formula; space group; case; theory; remark; result
IrFe4Ti5; P4/mmm; -; SevenNet-0 (machine-learned potential); -; "C44 9.07 GPa; polycrystalline Poisson's ratio ν (Hill average) 0.440; aggregate compressional wave velocity VP 5.120 km s⁻¹; aggregate shear-wave velocity VS 1.674 km s⁻¹; Debye temperature derived from elastic moduli 239.0 K"
C2S; I4/mmm; at 16 gigapascals; PET-MAD-S 1.6 (machine-learned potential); -; "C44 109.2 GPa; polycrystalline Poisson's ratio ν (Hill average) 0.264; aggregate compressional wave velocity VP 9.983 km s⁻¹; aggregate shear-wave velocity VS 5.656 km s⁻¹; Debye temperature derived from elastic moduli 876.1 K"
Sn3Ge12Si; P3m1; -; GFN1-xTB (tight binding); -; "C44 22.92 GPa; polycrystalline Poisson's ratio ν (Hill average) 0.331; calculated Vickers hardness (empirical relation) 3.798 GPa; aggregate compressional wave velocity VP 4.412 km s⁻¹; aggregate shear-wave velocity VS 2.219 km s⁻¹; Debye temperature derived from elastic moduli 251.7 K"
BeMnO2; I-42d; -; r2SCAN; not the ground state; "C44 103.7 GPa; largest single-site spin moment (m_max) 4.457 Bohr magnetons; polycrystalline Poisson's ratio ν (Hill average) 0.328; aggregate compressional wave velocity VP 7.764 km s⁻¹; aggregate shear-wave velocity VS 3.932 km s⁻¹; Debye temperature derived from elastic moduli 617.4 K"
GaZnRuIr; F-43m; -; PBEsol; -; "C44 130.8 GPa; polycrystalline Poisson's ratio ν (Hill average) 0.317; aggregate compressional wave velocity VP 5.250 km s⁻¹; aggregate shear-wave velocity VS 2.719 km s⁻¹; Debye temperature derived from elastic moduli 381.4 K"
CdZnCe; P6_3/mmc; -; SevenNet-l3i5 (machine-learned potential); -; "C44 28.27 GPa; polycrystalline Poisson's ratio ν (Hill average) 0.279; aggregate compressional wave velocity VP 3.518 km s⁻¹; aggregate shear-wave velocity VS 1.948 km s⁻¹; Debye temperature derived from elastic moduli 227.7 K"
Ti10Mn8FeMo; I4/mmm; -; PBEsol; -; "C44 44.99 GPa; polycrystalline Poisson's ratio ν (Hill average) 0.356; aggregate compressional wave velocity VP 6.404 km s⁻¹; aggregate shear-wave velocity VS 3.032 km s⁻¹; Debye temperature derived from elastic moduli 432.7 K"
SnAl2BaO6; P4/mmm; -; SevenNet-0 (machine-learned potential); -; "C44 41.29 GPa; polycrystalline Poisson's ratio ν (Hill average) 0.419"
LiBiSi2O6; R3; -; CHGNet 0.3.0 (machine-learned potential); -; "C44 92.14 GPa; polycrystalline Poisson's ratio ν (Hill average) 0.256; aggregate compressional wave velocity VP 6.960 km s⁻¹; aggregate shear-wave velocity VS 3.984 km s⁻¹; Debye temperature derived from elastic moduli 624.0 K"
Pd4TiSc3; I4/mmm; -; PET-MAD-S 1.6 (machine-learned potential); -; "C44 39.46 GPa; polycrystalline Poisson's ratio ν (Hill average) 0.363; aggregate compressional wave velocity VP 4.607 km s⁻¹; aggregate shear-wave velocity VS 2.139 km s⁻¹; Debye temperature derived from elastic moduli 277.2 K"
SnCd2SiAs4; I-42m; -; PET-MAD-S 1.6 (machine-learned potential); -; "C44 39.02 GPa; polycrystalline Poisson's ratio ν (Hill average) 0.291; aggregate compressional wave velocity VP 4.222 km s⁻¹; aggregate shear-wave velocity VS 2.293 km s⁻¹; Debye temperature derived from elastic moduli 256.6 K"
AlCr2ZrC2; P6_3/mmc; constrained to the TiCr2AlC2 lattice; PET-OMat-S (machine-learned potential); -; "C44 175.2 GPa; polycrystalline Poisson's ratio ν (Hill average) 0.251; aggregate compressional wave velocity VP 8.153 km s⁻¹; aggregate shear-wave velocity VS 4.700 km s⁻¹; Debye temperature derived from elastic moduli 699.3 K"
Rh4ZrMg2Ge; P4/mmm; -; MACE-MPA-0 (machine-learned potential); -; "C44 79.48 GPa; polycrystalline Poisson's ratio ν (Hill average) 0.327; aggregate compressional wave velocity VP 5.412 km s⁻¹; aggregate shear-wave velocity VS 2.743 km s⁻¹; Debye temperature derived from elastic moduli 368.4 K"
Al2B2P3N; P3m1; -; PET-OMAD-S (machine-learned potential); -; "C44 72.27 GPa; polycrystalline Poisson's ratio ν (Hill average) 0.258; calculated Vickers hardness (empirical relation) 11.59 GPa; aggregate compressional wave velocity VP 9.027 km s⁻¹; aggregate shear-wave velocity VS 5.156 km s⁻¹; Debye temperature derived from elastic moduli 723.2 K"
Bi2NiV6; P-62m; -; PET-OMat-S (machine-learned potential); -; "C44 35.16 GPa; polycrystalline Poisson's ratio ν (Hill average) 0.354; aggregate compressional wave velocity VP 4.115 km s⁻¹; aggregate shear-wave velocity VS 1.954 km s⁻¹; Debye temperature derived from elastic moduli 256.9 K"
Pt2RhFe5; P3m1; -; MACE-MPA-0 (machine-learned potential); -; "C44 29.00 GPa; polycrystalline Poisson's ratio ν (Hill average) 0.384; aggregate compressional wave velocity VP 4.219 km s⁻¹; aggregate shear-wave velocity VS 1.830 km s⁻¹; Debye temperature derived from elastic moduli 258.2 K"
Hf2Nb2CN; P3m1; -; MACE-MPA-0 (machine-learned potential); -; "C44 68.46 GPa; polycrystalline Poisson's ratio ν (Hill average) 0.305; aggregate compressional wave velocity VP 5.491 km s⁻¹; aggregate shear-wave velocity VS 2.907 km s⁻¹; Debye temperature derived from elastic moduli 392.4 K"
SnAu2Sb; P4/mmm; -; SevenNet-l3i5 (machine-learned potential); -; "C44 6.84 GPa; polycrystalline Poisson's ratio ν (Hill average) 0.423"
Zr3N; P6_322; constrained to the Zr3O lattice; r2SCAN; -; "C44 67.65 GPa; polycrystalline Poisson's ratio ν (Hill average) 0.305; aggregate compressional wave velocity VP 6.030 km s⁻¹; aggregate shear-wave velocity VS 3.195 km s⁻¹; Debye temperature derived from elastic moduli 406.0 K"
Ga2Al4NiY; R-3m; -; PET-OMat-S (machine-learned potential); -; "C44 34.50 GPa; polycrystalline Poisson's ratio ν (Hill average) 0.318; aggregate compressional wave velocity VP 5.182 km s⁻¹; aggregate shear-wave velocity VS 2.676 km s⁻¹; Debye temperature derived from elastic moduli 335.1 K"
Pd2PtCa; P4/mmm; -; PET-OMat-S (machine-learned potential); -; "C44 56.92 GPa; polycrystalline Poisson's ratio ν (Hill average) 0.342; aggregate compressional wave velocity VP 3.842 km s⁻¹; aggregate shear-wave velocity VS 1.883 km s⁻¹; Debye temperature derived from elastic moduli 242.3 K"
PbIn2CoO6; R3; -; CHGNet 0.3.0 (machine-learned potential); -; "C44 35.27 GPa; polycrystalline Poisson's ratio ν (Hill average) 0.343; aggregate compressional wave velocity VP 4.584 km s⁻¹; aggregate shear-wave velocity VS 2.239 km s⁻¹; Debye temperature derived from elastic moduli 317.8 K"
Sn2Cd2S3Se; R-3m; -; PET-OMAD-S (machine-learned potential); -; "C44 34.03 GPa; polycrystalline Poisson's ratio ν (Hill average) 0.330; aggregate compressional wave velocity VP 4.054 km s⁻¹; aggregate shear-wave velocity VS 2.044 km s⁻¹; Debye temperature derived from elastic moduli 242.8 K"
Pb5GeSe3S3; P4/mmm; constrained to the Pb5SnSe3S3 lattice; PET-MAD-S 1.6 (machine-learned potential); -; "C44 8.56 GPa; polycrystalline Poisson's ratio ν (Hill average) 0.310; aggregate compressional wave velocity VP 3.222 km s⁻¹; aggregate shear-wave velocity VS 1.691 km s⁻¹; Debye temperature derived from elastic moduli 185.7 K"